Simulation summary

tetragonal F5LiU (I41/a, No. 88); HSE06 hybrid DFT; computed minimum direct energy gap 3.33 eV; computed band gap in the presence of spin-orbit coupling 3.26 eV
orthorhombic CaCsI3 (Pnma, No. 62); HSE06 hybrid DFT; computed minimum direct energy gap 4.60 eV
Sr2F5 (R-3m); HSE06 hybrid DFT; computed minimum direct energy gap 3.54 eV
CdZn3Te4 (P-43m); HSE06 hybrid DFT; computed minimum direct energy gap 2.04 eV
minrecordite C2CaO6Zn; HSE06 hybrid DFT; computed minimum direct energy gap 7.14 eV
pyrite-type MgSe2; HSE06 hybrid DFT; computed minimum direct energy gap 2.86 eV; computed band gap in the presence of spin-orbit coupling 2.62 eV
Gd2SnI2 (P-3m1); HSE06 hybrid DFT; computed minimum direct energy gap 0.71 eV
rhombohedral BiTe3Tm (R3m, No. 160); HSE06 hybrid DFT (remark: 4f levels left out); computed minimum direct energy gap 1.47 eV